crystal & case & functional & remark & lowest-formation-energy charge state with the Fermi level at the valence band edge of amorphous ZrO$_{2}$ [e] & equilibrium defect charge in the n-type limit, E$_{F}$ = E$_{C}$ of amorphous ZrO$_{2}$ [e] \\
\hline
H_i point defect near the interface of a-ZrO$_{2}$ on a-Al$_{2}$O$_{3}$ & 1.7 Å from interface 1 in a-Al$_{2}$O$_{3}$, bonded to 1 O for q = +1 and to 1 Al for q = -1 & HISS & one site in one model; shallow levels aren't counted & 1 & -1 \\